DFT results

rev-vdW-DF2 predicts that Al(CH$_3$)Cl on the Al-terminated (110) surface of Al$_3$Ti has a net Bader charge of the adsorbate of -0.55 e, a ΔΦ$_{ads}$ at an area of 1.4 nm² per adsorbate of 0.12 eV and a harmonic ν$_{max}$ of the adsorbate of 3005 cm-1.

ωB97M-V//ωB97X-D3(BJ) gives the gas-phase dissociation AlH2(NHMe)⁻ → AlH(NHMe)⁻ + H (remark: not checked against measurements; the ion is at best metastable) a dissociation energy (T = 0 K) of 2.40 eV.

PBE0-D3(BJ)//ωB97X-D3(BJ) predicts that the gas-phase bond fission of WHF$_3$ yielding WF$_3$ + H (remark: not checked against measurements; a ground state's spin is unsure) has a 0 K bond dissociation energy of 2.75 eV.

r²SCAN+rVV10 gives RuCp2 adsorbed on Ge(100)-(2×1), with one Cl on each dimer atom (adsorbed without dissociation, 0.78/nm²) (remark: not checked against measurements; the gap nearly closes, so it's sensitive to the cell and method) an adsorption energy (negative if bound) of -0.59 eV.